We ran PET-OMAD-S (machine-learned potential) on Ga1 In1 Se4 Tl2 (space group I-42m, #121) and found that its ΔE_mix vs. I4/mcm TlInSe2 and I4/mcm TlGaSe2 is 1.848 meV/atom.